Simulation summary

Calculations on a (33-1) slab of CdZn2Te3 [Cc] with r²SCAN+rVV10 yield a surface energy of 0.41 J/m². With r2SCAN meta-GGA, we obtain for the (22-1) surface of Li2(BF4)F [C2/c] a surface energy of 0.26 J/m².